First-principles data

According to r2SCAN+rVV10 with HSE06 band edges, GaP(110) [F-43m] with a Pd<sub>5</sub>B<sub>2</sub>(100) [C2/c] overlayer (remark: this method failed a lab check: a barrier's change between two metals on one substrate) has an E<sub>c</sub> − E<sub>F</sub> at the interface of 1.32 eV and an E<sub>F</sub> − E<sub>v</sub> at the interface of 0.894 eV. According to r2SCAN+rVV10 with HSE06 band edges, Ar(111) [Fm-3m] with a Mo(110) [Im-3m] overlayer, fit 2 (remark: this method failed a lab check: a barrier's change between two metals on one substrate) has an E<sub>c</sub> − E<sub>F</sub> at the interface of 3.76 eV and an E<sub>F</sub> − E<sub>v</sub> at the interface of 6.66 eV. At the r2SCAN+rVV10 with HSE06 band edges level, Fm-3m Pt(111) on R-3m B6As(10-11), fit 2 (remark: this method failed a lab check: a barrier's change between two metals on one substrate) shows an E<sub>c</sub> − E<sub>F</sub> at the interface of 1.96 eV and an E<sub>F</sub> − E<sub>v</sub> at the interface of 1.43 eV. According to r2SCAN+rVV10 with HSE06 band edges, R-3m PdCoO2(01-12) on Pm-3m KZnF3(110) (remark: this method failed a lab check: a barrier's change between two metals on one substrate) has an E<sub>c</sub> − E<sub>F</sub> at the interface of 2.03 eV and an E<sub>F</sub> − E<sub>v</sub> at the interface of 4.35 eV. At the r2SCAN with HSE06 band edges level, the Eu/In<sub>2</sub>AsP(001) metal-semiconductor junction (remark: this method failed a lab check: a barrier's change between two contacts on one III–V crystal; this method failed a lab check: a barrier's change between two nitrides or other such compounds on Si or Ge) shows an E<sub>c</sub> − E<sub>F</sub> at the interface of -0.661 eV and an E<sub>F</sub> − E<sub>v</sub> at the interface of 1.41 eV. According to r2SCAN with HSE06 band edges, the SrSi/Ge(110) metal-semiconductor junction has an E<sub>c</sub> − E<sub>F</sub> at the interface of 0.755 eV and an E<sub>F</sub> − E<sub>v</sub> at the interface of -0.103 eV. According to r2SCAN+rVV10 with HSE06 band edges, As<sub>2</sub>O<sub>5</sub>(110) [P2<sub>1</sub>2<sub>1</sub>2<sub>1</sub>] with an Au(111) [Fm-3m] overlayer, fit 2 (remark: this method failed a lab check: a barrier's change between two metals on one substrate) has an E<sub>c</sub> − E<sub>F</sub> at the interface of 1.67 eV and an E<sub>F</sub> − E<sub>v</sub> at the interface of 2.12 eV. According to r2SCAN+rVV10 with HSE06 band edges, OsSb<sub>2</sub>(010) [Pnnm] with a Fe(110) [Im-3m] overlayer (remark: this method failed a lab check: a barrier's change between two metals on one substrate) has an E<sub>c</sub> − E<sub>F</sub> at the interface of 0.0377 eV and an E<sub>F</sub> − E<sub>v</sub> at the interface of 0.847 eV. At the r2SCAN+rVV10 with HSE06 band edges level, AgCd<sub>2</sub>GaS<sub>4</sub>(100) [Pmn2<sub>1</sub>] with a MoO<sub>2</sub>(001) [P4<sub>2</sub>/mnm] overlayer (remark: this method failed a lab check: a barrier's change between two metals on one substrate) shows an E<sub>c</sub> − E<sub>F</sub> at the interface of 0.248 eV and an E<sub>F</sub> − E<sub>v</sub> at the interface of 1.98 eV. According to r2SCAN+rVV10 with HSE06 band edges, CaUO<sub>4</sub>(10-11) [R-3m] with a Cu(110) [Fm-3m] overlayer (remark: this method failed a lab check: a barrier's change between two metals on one substrate) has an E<sub>c</sub> − E<sub>F</sub> at the interface of 0.593 eV and an E<sub>F</sub> − E<sub>v</sub> at the interface of 2.99 eV. At the r2SCAN with HSE06 band edges level, the TaN/AlSb(001) metal-semiconductor junction (remark: this method failed a lab check: a barrier's change between two contacts on one III–V crystal; this method failed a lab check: a barrier's change between two nitrides or other such compounds on Si or Ge) shows an E<sub>c</sub> − E<sub>F</sub> at the interface of 1.12 eV and an E<sub>F</sub> − E<sub>v</sub> at the interface of 0.449 eV. At the r2SCAN+rVV10 with HSE06 band edges level, Pb(111)/ZrO<sub>2</sub>(110) (polar orthorhombic hafnia structure) shows an E<sub>c</sub> − E<sub>F</sub> at the interface of 2.04 eV.